{"formula": "melt-quenched amorphous InGaZnO4 (quench rate 270 K/ps)", "case": "O atom (bonded to 3 In and 1 Zn; 3.60 Å from the defect) at an O vacancy holding one H (charge +1; as H on metal; the missing O was bonded to 2 In and 2 Zn; nearest metals Zn at 1.7 Å, Zn at 2.0 Å, In at 2.1 Å, In at 3.0 Å and In at 3.5 Å)", "xc": "LAK on r²SCAN geometries", "remark": "such values missed their lab check; a learned potential made the glass", "oxygen-17 quadrupolar coupling C_Q [MHz]": 3.10}